Calculated properties

Co1 Mo2 S4 (space group No. 12), -2.25% biaxial strain in the (010) plane, other dimensions held / GGA-PBE / mean distance to the nearest neighbour 2.300 Å / shortest distance from Mo to its first shell of neighbours 2.363 Å / longest distance from Mo to its first shell of neighbours 2.920 Å
Co1 Ni1 Si4 (space group No. 166), +1% biaxial strain in the (10-10) plane, other dimensions held / GGA-PBEsol / mean distance to the nearest neighbour 2.304 Å / shortest distance from Co to its first shell of neighbours 2.294 Å / longest distance from Co to its first shell of neighbours 2.314 Å